{"formula": "BaIrSb", "sg": "P213", "xc": "anisotropic Eliashberg theory in PBEsol", "critical temperature within the anisotropic Migdal–Eliashberg formalism [K]": 0.0}
{"formula": "CaLa3H2", "sg": "R-3m", "xc": "anisotropic Eliashberg theory in PBEsol", "critical temperature within the anisotropic Migdal–Eliashberg formalism [K]": 5.6}
{"formula": "Ca4In2N", "sg": "Cmmm", "xc": "anisotropic Eliashberg theory in PBEsol", "critical temperature within the anisotropic Migdal–Eliashberg formalism [K]": 0.0}
{"formula": "Ca3Al2Si4", "sg": "P-3m1", "xc": "anisotropic Eliashberg theory in PBEsol", "critical temperature within the anisotropic Migdal–Eliashberg formalism [K]": 3.3}
{"formula": "NaAl2Ge2", "sg": "P-3m1", "xc": "anisotropic Eliashberg theory in PBEsol", "critical temperature within the anisotropic Migdal–Eliashberg formalism [K]": 1.1}
{"formula": "Na3Mg", "sg": "Pm-3m", "xc": "anisotropic Eliashberg theory in PBEsol", "critical temperature within the anisotropic Migdal–Eliashberg formalism [K]": 0.0}
{"formula": "antiperovskite Ni3InN", "xc": "anisotropic Eliashberg theory in PBEsol", "critical temperature within the anisotropic Migdal–Eliashberg formalism [K]": 0.2}
{"formula": "LaYRh6H2", "sg": "Fm-3m", "xc": "anisotropic Eliashberg theory in PBEsol", "critical temperature within the anisotropic Migdal–Eliashberg formalism [K]": 1.0}
{"formula": "BaGa2Ge2", "sg": "I4/mmm", "xc": "anisotropic Eliashberg theory in PBEsol", "critical temperature within the anisotropic Migdal–Eliashberg formalism [K]": 5.1}
{"formula": "ReTc3", "sg": "Pm-3m", "xc": "anisotropic Eliashberg theory in PBEsol", "critical temperature within the anisotropic Migdal–Eliashberg formalism [K]": 15.1}
{"formula": "L21 Au2ZrIn", "xc": "anisotropic Eliashberg theory in PBEsol", "critical temperature within the anisotropic Migdal–Eliashberg formalism [K]": 0.5}
{"formula": "BaGe2", "sg": "P-3m1", "xc": "anisotropic Eliashberg theory in PBEsol", "critical temperature within the anisotropic Migdal–Eliashberg formalism [K]": 0.0}